First-principles data

the Si adatom on Ni/Si-terminated δ-Ni2Si(101), ideal cut, lowest-energy termination; r²SCAN + transition-state theory with r²SCAN vibrations (remark: this method missed its lab check on pure metals' adatoms); log10 of the defect's own diffusion coefficient in cm²/s at 300 °C (along [010]) -9.3; log10 of the surface mass-transport diffusivity δD in cm³/s at 100 °C (along [010], stoichiometric crystal) -25.0; log10 of the surface mass-transport diffusivity δD in cm³/s at 300 °C (along [010], stoichiometric crystal) -20.1; log10 of the surface mass-transport diffusivity δD in cm³/s at 400 °C (along [010], stoichiometric crystal) -18.7
the Nb vacancy on Nb/Si-terminated C40 NbSi2(11-20), ideal cut, lowest-energy termination; RPBE + transition-state theory with r²SCAN vibrations (remark: the same calculation in r2SCAN missed its lab check on pure metals' adatoms; a lower path may exist; may not be converged with the cell's size; this ideal face wouldn't be stable in equilibrium); log10 of the defect's own diffusion coefficient in cm²/s at 300 °C (along [001]) -31.6; log10 of the surface mass-transport diffusivity δD in cm³/s at 100 °C (along [001], stoichiometric crystal) -59.1; log10 of the surface mass-transport diffusivity δD in cm³/s at 300 °C (along [001], stoichiometric crystal) -41.3; log10 of the surface mass-transport diffusivity δD in cm³/s at 400 °C (along [001], stoichiometric crystal) -36.4